formula	case	functional	remark	result
aqueous oxidation of the Si-H bond of SiF$_3$-H by H$_2$O$_2$ with F⁻	3 additional explicit water molecules, 1 M preassociated etchant, stepwise oxidation	ωB97M-V/SMD//B3LYP-D4	this method missed its lab check; no saddle was found, so a constrained structure stands in for it	electronic energy of the first saddle point (Si–O bond formation) measured from the separated reactants -27.8 kJ/mol
Zr-O bond breaking by H$_2$PO$_4$⁻(aq) in ZrO$_2$ modeled as a Zr(OH)$_3$-OZr(OH)$_3$ cluster	3 additional explicit H₂O, etchant at 1 mol L⁻¹, path starting with binding of the new group at the metal center	ωB97M-V/SMD//B3LYP-D4	this method missed its lab check; includes the metal's uptake of water; the metal may hold too few waters; forms with a further bridge, which can be much lower, were left out	electronic energy of the first saddle point (Zr–O bond making with H transfer) relative to the separated-reactant asymptote -137.9 kJ/mol; ΔE$_{elec}$ of Int1 (incoming non-aqua ligand coordinated to the metal, bond not yet cleaved) relative to infinitely separated reactants -201.4 kJ/mol; E$_{el}$(TS2, H transfer) − E$_{el}$(separated reactants) -165.7 kJ/mol; electronic energy of TS3 (Zr-O bond cleavage) relative to the separated reactants -143.7 kJ/mol